Simulation summary

formula; symmetry; system; method; result
orthorhombic HfCuPtPd intermetallic; No. 47; -; r2SCAN; ρ(300 K) 36.2 micro-ohm cm
tetragonal ordered Mg0.2Cd0.8O; No. 87; -1% biaxial strain parallel to (100); PBEsol; "mean density of states in a window of roughly ±0.2 eV centred on E_F 0.107 states/eV per atom; strain-induced change in total energy 1.667 meV per atom; half-trace of the in-plane stress tensor (compression negative) -2.225 GPa"
monoclinic WNb intermetallic; No. 11; -; HSE06; average volume per atom 16.6 Å3/atom
monoclinic HgGa2S2Se2; No. 5; -; ωB97X; calculated min. direct gap 6.414 eV
triclinic KAgCdSeS; No. 2; -; RS-DDH; calculated energy band gap 3.14 eV
Mo6AlGe; Pm-3; -; sX-LDA; calculated energy band gap 0.00 eV
monoclinic K2TeO3; No. 9; -; PBEsol; "softest optical mode frequency at q = 0 (negative if unstable) 52.25 cm^-1; ε_∞ (isotropic average) 3.012; directionally averaged long-wavelength refractive index 1.736"
hexagonal ZrCuSn intermetallic; No. 187; -; PBEsol; calculated energy band gap 0.00 eV